{"formula": "SnGeTe2", "case": "two-dimensional crystal", "xc": "DFT (PBE)", "remark": "doubtful", "ionization energy [eV]": 3.82}
{"formula": "CdPSe3", "case": "two-dimensional crystal, +2% biaxial strain in its plane", "xc": "HSE06@PBE", "ionization energy [eV]": 6.22}
{"formula": "GaSe (gallium monoselenide)", "case": "two-dimensional crystal, on the lattice of GaS", "xc": "r2SCAN meta-GGA", "ionization energy [eV]": 6.08}
{"formula": "AlN (aluminium nitride)", "case": "two-dimensional crystal", "xc": "r2SCAN meta-GGA", "ionization energy [eV]": 5.55}
{"formula": "ZrS2", "case": "sheet, on the lattice of TiS2", "xc": "DFT (PBE)", "ionization energy [eV]": 5.76}
{"formula": "KI (potassium iodide)", "case": "two-dimensional crystal", "xc": "SCAN", "ionization energy [eV]": 6.01}
{"formula": "PtZrSe4", "case": "two-dimensional crystal", "xc": "HSE06 hybrid DFT", "ionization energy [eV]": 5.37}
{"formula": "SbInSe2Te", "case": "two-dimensional crystal, +0.5% biaxial strain in its plane", "xc": "DFT (PBEsol)", "remark": "doubtful", "ionization energy [eV]": 5.16}
{"formula": "BiSbTe3", "case": "sheet, +1.6% biaxial strain in its plane", "xc": "PBE+rVV10L", "ionization energy [eV]": 5.21}
{"formula": "SnSSe", "case": "two-dimensional crystal, +3% biaxial strain in its plane", "xc": "DFT (PBEsol)", "ionization energy [eV]": 6.38}
{"formula": "WMoS4", "case": "two-dimensional crystal, +1% uniaxial strain in its plane, at right angles to a shortest lattice vector", "xc": "HSE06@PBE", "ionization energy [eV]": 6.00}
{"formula": "WSeTe", "case": "sheet", "xc": "HSEsol", "remark": "doubtful", "ionization energy [eV]": 5.02}
{"formula": "In5GaSe6", "case": "two-dimensional crystal, +3% biaxial strain in its plane", "xc": "HSE06 hybrid DFT", "ionization energy [eV]": 6.25}
{"formula": "BN (boron nitride)", "case": "two-dimensional crystal", "xc": "PBE+D3(BJ)", "ionization energy [eV]": 5.82}
{"formula": "ZrPtS4", "case": "two-dimensional crystal, +1% uniaxial strain in its plane, at right angles to a shortest lattice vector", "xc": "DFT (PBE)", "ionization energy [eV]": 6.15}
{"formula": "Al4TeSe2S", "case": "sheet", "xc": "PBEsol+D3", "remark": "doubtful", "ionization energy [eV]": 5.30}